## Sn$_{6}$Ni$_{4}$Y (space group I$\bar{4}$2m, tetragonal)
PET-OMat-S (machine-learned potential) results
E$_{form}$: -0.3 eV/atom

## Hf6FeCo2N6 (space group Fmmm)
hybrid DFT (HSE06) results
calculated E$_{g}$: 0.0 eV

## V$_{3}$ZrC$_{4}$(11$\bar{2}$0) surface (space group R$\bar{3}$m, rhombohedral), 4.5 Å film
DFT (PBEsol) results
vacuum work function: 4.1 eV

## Sn$_{2}$CuPt$_{9}$ (space group P4/mmm, tetragonal), Au-on-Pt substitution (site 4 of 4), 1 in 18
rev-vdW-DF2 results
remark: doubtful: it includes the strain energy of another functional's geometry
substitutional energy: 0.2 eV